Simulation summary

Calculations on the etch step HCl(g) → Cl (on 1 Si) + H (on 1 N) (HCl splitting its H-Cl bond, starting over Si and N) on bare (0001) surface of β-Si3N4 (1.50 nm² supercell) with r2SCAN+rVV10 (remark: the surface is metastable, as it has a lower form; charges from the smooth valence density) yield a net charge of the gas-derived atoms from Bader analysis of the adsorbed product state of -0.27 e.